Computed values

r2SCAN predicts that Ag on the Cu site (Ag(Cu)) in tetragonal LaCu2O4 (space group I41/a, No. 88) (site fraction 1/8) has a cell parameter a of 5.902 Å, a unit-cell parameter c of 9.828 Å, a mean dopant-site bond length (CN = 4) of 2.007 Å and a volumetric strain based on volume per atom of 1.752 %. r2SCAN+rVV10 predicts that Al on the Fe site (Al(Fe)) in pyrite-type FeF2 (site fraction 1/16) has a total spin magnetic moment of the cell of 59 μB and a highest spin magnetic moment among all atomic sites of 3.585 μB. LDA predicts that the rhombohedral Ag4Cu3Al(11-20) surface (space group R3m, No. 160) (5.6 Å thick layer) (remark: doubtful: the k-mesh, or the interpolation on it, may be too coarse) has a mean density of states in a window of roughly ±0.2 eV centred on EF of 0.297 states/eV per atom. r2SCAN gives the tetragonal CaRuNiSi2(1 0 0) surface (space group I-4m2, No. 119) (4.0 Å thick layer) an average nearest-neighbor distance of 2.401 Å, a height difference between the highest and lowest nuclei in the film of 2.313 Å and a shortest interatomic distance of 2.231 Å. r2SCAN predicts that TaMo2BC (space group Pmc21) has a calculated E_gap of 0.00 eV. PBEsol predicts that tetragonal Hf4N5 (space group I4/m, No. 87) has a mean density of states in a window of roughly ±0.4 eV centred on EF of 0.176 states/eV per atom. PBEsol gives a neutral Al-on-Co antisite in Rh2CoAl4 (space group P4/mmm) (28-atom cell, from the pure elements) a formation enthalpy of 1.39 eV. B3LYP gives a neutral Ba vacancy (9-fold site) in Ba3Mg2Cu2Sb4 (space group P-3m1) (44-atom cell) (remark: doubtful: the k-mesh, or the interpolation on it, may be too coarse) a calculated widest DOS gap near the Fermi level EF of 0.650 eV. r2SCAN predicts that tetragonal ScZrInGa (space group P4mm, No. 99) has a calculated E_gap of 0.00 eV. r2SCAN gives the tetragonal In2AsBi(1 1 0) surface (space group I-42d, No. 122) (6.9 Å thick layer) an average nearest-neighbor distance of 2.707 Å, a height difference between the highest and lowest nuclei in the film of 5.349 Å and a shortest interatomic distance of 2.618 Å. HISS+SOC gives the cubic PtPdCu2(1 1 0) surface (space group Fm-3m, No. 225) (4.2 Å thick layer) a mean density of states in a window of roughly ±0.2 eV centred on EF of 0.367 states/eV per atom. SCAN gives a neutral missing Ge atom (v(Ge)) (next to 3 Ge and 1 Si) in monoclinic SnGe5Si8 (space group Cm, No. 8) (42-atom supercell) (remark: doubtful: the moment doesn't fit the electron count, so bands are partly filled on this k-mesh) a total spin magnetic moment of the cell of 1.167 μB and a highest spin magnetic moment among all atomic sites of 0.190 μB. MS-PBEl gives a neutral missing In atom (v(In)) (site 5 of 8) in rhombohedral ordered InP0.375As0.625 (space group R3m, No. 160) (48-atom supercell) (remark: doubtful: the moment doesn't fit the electron count, so bands are partly filled on this k-mesh) a total spin magnetic moment of the cell of 1.984 μB and a highest spin magnetic moment among all atomic sites of 0.272 μB. r2SCAN predicts that Ag on the Pt site (Ag(Pt)) in tetragonal FePt2Ni9 (space group P4/mmm, No. 123) (site fraction 1/8) has a mean density of states in a window of roughly ±0.4 eV centred on EF of 0.877 states/eV per atom, a spin polarization near the Fermi level of -65.17 %, a total spin magnetic moment of the cell of 42.2 μB and a highest spin magnetic moment among all atomic sites of 3.193 μB. rev-vdW-DF2 predicts that a 2D sheet of monoclinic Hf2SnS4Se2 (space group Cm, No. 8) (N = 2 layers) has a calculated direct band gap of 1.189 eV. N12 gives Si on the Ni site (Si(Ni)) in δ-Al3Ni2 (space group P-3m1, No. 164) (site fraction 1/18) a mean density of states in a window of roughly ±0.4 eV centred on EF of 0.258 states/eV per atom. rev-vdW-DF2 gives the (110) surface of BaCuAs (space group I41md) (7.8 Å film) (remark: doubtful: it includes the strain energy of another functional's geometry) a surface energy per unit area of 0.73 J/m^2. r2SCAN gives MgZrPd2 (space group P4/mmm) a cell parameter a of 3.264 Å, a unit-cell parameter c of 6.563 Å, a theoretical density of 7.799 g/cm3, an average nearest-neighbor distance of 2.827 Å and a shortest interatomic distance of 2.822 Å. rev-vdW-DF2 predicts that Pb substituting for Sn (next to 2 Ge and 2 Si) in SnGe4Si (space group P1) (1 in 4) has a mean density of states in a window of roughly ±0.4 eV centred on EF of 0.063 states/eV per atom. HSE06 gives the tetragonal ordered Mg0.2Cd0.8O(1 1 0) surface (space group I4/mmm, No. 139) (6.9 Å thick layer) an ionization potential of 5.26 eV. r2SCAN predicts that fluorite PuO2 (remark: doubtful) has a mean density of states in a window of roughly ±0.4 eV centred on EF of 0.805 states/eV per atom and a spin polarization near the Fermi level of 100 %. r2SCAN gives a neutral Ge-on-Rh antisite (Ge(Rh)) (5-fold site) in tetragonal Rh5Ge7 (space group I4mm, No. 107) (36-atom supercell) a mean radial shift ⟨Δr⟩ of the defect's first neighbours (negative if inward) of 0.202 Å and a maximum host-atom displacement of 0.274 Å. MACE-MPA-0 (machine-learned potential) predicts that a neutral missing Ga atom (v(Ga)) (site 1 of 4) in tetragonal Sc2TiGa9 (space group P4/mmm, No. 123) (24-atom simulation cell, with respect to the elemental phases) has a formation enthalpy of 0.54 eV. HSE06 predicts that Li on the Pd site (Li(Pd)) (site 2 of 2) in D022 VPd3 (space group I4/mmm, No. 139) (site fraction 1/24) has a mean density of states in a window of roughly ±0.4 eV centred on EF of 0.389 states/eV per atom, a spin polarization near the Fermi level of 1.68 % and a highest spin magnetic moment among all atomic sites of 2.227 μB.